Calculated properties

| compound | space group | method | remark | result |
|---|---|---|---|---|
| BaHfN2O8 | C2/m, #12 | r²SCAN+D3(BJ) | doubtful | hole effective mass (harmonic mean over directions) 1.901 m_e |
| SnSi5 | Imm2, #44 | r²SCAN | - | hole effective mass (harmonic mean over directions) 0.197 m_e; Voigt–Reuss–Hill shear modulus 58.55 GPa; Young's modulus (Voigt–Reuss–Hill average) 142.7 GPa; ν_H 0.219; theoretical Vickers hardness (H_v, empirical model) 8.841 GPa |
| ordered In0.75Ga0.25Te0.25Se0.25S0.5 | Pm, #6 | r²SCAN+D3(BJ) | - | hole effective mass (harmonic mean over directions) 0.897 m_e |
| CaMg2As2O8 | P-3 | optPBE-vdW | doubtful | hole effective mass (harmonic mean over directions) 8.635 m_e |
| CaSF | C2/m, #12 | WC | doubtful | hole effective mass (harmonic mean over directions) 1.084 m_e |
| KLi2SbSe3S | Cm | PBEsol | - | hole effective mass (harmonic mean over directions) 1.087 m_e; Voigt–Reuss–Hill shear modulus 11.94 GPa; Young's modulus (Voigt–Reuss–Hill average) 30.69 GPa; largest normal-mode wavenumber at the simulation cell's Brillouin-zone center 356.6 1/cm; formation energy referenced to the I-42m phases of KLi2SbSe4 and KLi2SbS4 1.953 meV per atom; ν_H 0.285 |
| ordered Mg0.5Hg0.25Zn0.25S | P-4m2, #115 | optB88-vdW | - | hole effective mass (harmonic mean over directions) 0.521 m_e |
| MgHgC4N4S4 | I-4 | r²SCAN+SOC | doubtful | hole effective mass (harmonic mean over directions) 3.153 m_e |
| CsCaLaCl6 | P312, #149 | HSE06 | doubtful | hole effective mass (harmonic mean over directions) 1.911 m_e |
| BaSn2S3 | C2/c, #15 | PBEsol | - | hole effective mass (harmonic mean over directions) 0.783 m_e; Voigt–Reuss–Hill shear modulus 8.31 GPa; Young's modulus (Voigt–Reuss–Hill average) 21.85 GPa; ν_H 0.315; polycrystalline longitudinal sound velocity 2.683 km s⁻¹ |
| Al6P2As3Sb | Pmm2, #25 | r²SCAN+rVV10 | - | hole effective mass (harmonic mean over directions) 0.317 m_e |
| CsMgBeI5 | P1, #1 | r²SCAN | doubtful | hole effective mass (harmonic mean over directions) 2.502 m_e |
| Cs2KNaOAt2 | Immm, #71 | SG4 | doubtful | hole effective mass (harmonic mean over directions) 2.364 m_e |
| HgBi2F8 | C2/m, #12 | r²SCAN+rVV10 | - | hole effective mass (harmonic mean over directions) 1.625 m_e |
| Y2Se2S | P-1, #2 | r²SCAN+D3(BJ) | - | hole effective mass (harmonic mean over directions) 0.585 m_e |
| ordered Al0.5Ga0.5PTe3Se | P1, #1 | r²SCAN | - | hole effective mass (harmonic mean over directions) 0.603 m_e; largest normal-mode wavenumber at the simulation cell's Brillouin-zone center 403.8 1/cm; formation energy referenced to the P1 phases of AlPTe3Se and GaPTe3Se -0.024 meV per atom |
| Sr2OBr2 | Ibam, #72 | LDA | doubtful | hole effective mass (harmonic mean over directions) 2.172 m_e |
| RbAgZnS2 | C2/c, #15 | r²SCAN | - | hole effective mass (harmonic mean over directions) 0.441 m_e |
| ordered Hg0.5Zn0.5Te0.25S0.75 | Cm, #8 | HSE06 | doubtful | hole effective mass (harmonic mean over directions) 0.417 m_e |
| ordered MgGa1.5Al0.5O4 | R3m, #160 | AM05 | - | hole effective mass (harmonic mean over directions) 1.454 m_e |
| In6AlP5As2 | R3m, #160 | PBEsol | - | hole effective mass (harmonic mean over directions) 0.130 m_e; Voigt–Reuss–Hill shear modulus 32.11 GPa; Young's modulus (Voigt–Reuss–Hill average) 82.83 GPa; elastic tensor component C11 115.3 GPa; elastic tensor component C12 44.31 GPa |
| CdZn5S5Se | P3m1 | r²SCAN-L | - | hole effective mass (harmonic mean over directions) 0.478 m_e |
| Mg3Hg2ZnS6 | P3m1, #156 | PBEsol | - | hole effective mass (harmonic mean over directions) 0.340 m_e; Voigt–Reuss–Hill shear modulus 17.77 GPa; Young's modulus (Voigt–Reuss–Hill average) 48.56 GPa; elastic tensor component C11 84.45 GPa; elastic tensor component C12 50.09 GPa |
| Sc2ZnGeO6 | R3, #146 | r²SCAN | - | hole effective mass (harmonic mean over directions) 1.573 m_e |